At the one-shot HSE06 on r2SCAN+rVV10 orbitals and geometries level, a free-standing (-111) film of 6 cation layers cut from monoclinic (P21/c) HfO2 (bare, doped with 1 Ta for Hf and 1 N for O per 44 Å² cell, dopants in the second cation layer) (remark: the same calculation in r2SCAN+rVV10 missed its lab check) shows a segregation energy from the film's middle (negative if favorable) of -0.238 eV per Ta.